Calculated properties

Calculations on Zn₂IrSr in R3m, no. 160 (biaxial ε_∥ = -1.5%, (0001) plane) with PBEsol yield a mean atomic volume of 21.1 Å^3/atom.
With r2SCAN, we obtain for Ga₂InP₃ in I-4m2, no. 119 (biaxial ε_∥ = -1.5%, (001) plane) a mean atomic volume of 21.6 Å^3/atom.
Calculations on Mn₂B₂Si in Cmmm, no. 65 (biaxial ε_∥ = -2.4%, (001) plane) with r2SCAN+rVV10 yield a mean atomic volume of 8.0 Å^3/atom.
Calculations on Ga₂Pd₂CaSr in P-3m1, no. 164 (using the SrCaAu₂Ga₂ cell parameters) with r2SCAN+SOC yield an electronic density of states near the Fermi level (within about 0.2 eV) of 0.604 states/eV per atom.
With PET-OMat-S (machine-learned potential), we obtain for ReVP₂ in P-3m1, no. 164 a K_0 of 173 GPa.
Calculations on PdAu in P-6m2, no. 187 with TM yield an electronic density of states near the Fermi level (within about 0.2 eV) of 0.621 states/eV per atom and a Fermi-surface average of v_F of 5.261 10⁵ m/s.
Calculations on PtSnS₂TeSe in C2/m, no. 12 (uniaxial strain ε = +1.2% along [010]) with r2SCAN+D3(BJ) yield an energy relative to the unstrained structure of 1.095 meV atom⁻¹ and a stress along the uniaxial loading direction (positive for tension) of 1.214 GPa.
Calculations on Zn₄BeTe₅ in R3m, no. 160 with PBEsol yield a conduction-band effective mass of 0.11 m₀.
With TASK, we obtain for AlBP₂ in R3m, no. 160 (pressure: 6 GPa) a calculated direct band gap of 2.407 eV.
With r2SCAN+D3(BJ), we obtain for BiAlSe in P2₁/m, no. 11 (uniaxial strain ε = -1.2% along [010]) a lattice parameter along the a axis of 6.270 angstrom, a unit-cell edge length b of 3.932 angstrom, a cell parameter along the c axis of 7.514 angstrom, a ρ of 5.865 g/cm³, a mean NN distance of 2.542 angstrom and a shortest Se nearest-neighbour distance of 2.453 angstrom.
With HSE06, we obtain for RhAlCu6 in P4/mmm a calculated electronic band gap of 0.00 eV.
With PBEsol, we obtain for CuMoHf₂ in P4/mmm, no. 123 a lowest Γ-point phonon frequency excluding acoustic modes (imaginary reported as negative) of 84.67 cm^-1, a basal-plane resistivity due to electron-phonon scattering at room temperature of 23.79 micro-ohm cm, a ρ_c (phonon-limited, 300 K) of 24.47 micro-ohm cm, an electron-phonon coupling constant λ of 0.559 and a conduction-electron mean free path at room temperature of 4.273 nm.